Simulation summary

## a single Mn adatom on Ru(10-10)
r²SCAN+rVV10 results
remark: this method missed its lab check on metal adatoms; the slab's magnetism may be an artefact
adsorption energy referenced to the isolated gas-phase atom (negative if bound): -4.027 eV